DFT results

monoclinic Ge₄NbTa₂VZr₄ (space group C2/m) was studied in MS-PBEl (remark: doubtful: it includes the strain energy of another functional's geometry), where its energy of mixing from Zr2TaNbGe2 and Zr2TaVGe2 in the Immm structure equals 6.673 meV/atom.